* trigonal Al3Ni2 (P-3m1, no. 164), vacancy-assisted Os migration, on Al's site, paired with a vacancy of Al: DFT (r2SCAN) (remark: in the lowest pair an atom of Ni has filled the Al vacancy and left its own site empty) Bader charge on Os in the most stable configuration -1.29 e, magnetic moment of Os in the lowest-energy state 0 Bohr magnetons, relaxation volume Ω_rel of the lowest-energy state -8.0 Å^3, shortest Os-Ni distance in the lowest-energy state 2.43 Å, shortest Os-Al distance in the lowest-energy state 2.73 Å
* cubic NTi (Fm-3m, no. 225), vacancy-assisted Os migration, on N's site, paired with a vacancy of N: DFT (r2SCAN) Bader charge on Os in the most stable configuration -1.57 e, magnetic moment of Os in the lowest-energy state 0 Bohr magnetons, relaxation volume Ω_rel of the lowest-energy state 16.0 Å^3, shortest Os-Ti distance in the lowest-energy state 2.27 Å, shortest Os-N distance in the lowest-energy state 2.95 Å